DFT results

Formula  Symmetry  Case  Theory  Remark  Highest zone-center phonon frequency [cm⁻¹]
AgZrTa  Cmme  -  PBEsol  without LO-TO splitting  180
LuMgNO  P4/mmm  +3% biaxial strain in the (110) plane, other dimensions held  r²SCAN  without LO-TO splitting  484